amorphous B54Si28H18 at 1.640 g/cm³ / r2SCAN+rVV10 (remark: a learned potential made the glass) / elastic modulus 74.6 GPa / mean number of nearest neighbours 5.24 / mean bond distance 1.937 angstrom / energy of formation 0.188 eV atom⁻¹ / hydrostatic pressure P -1.4 GPa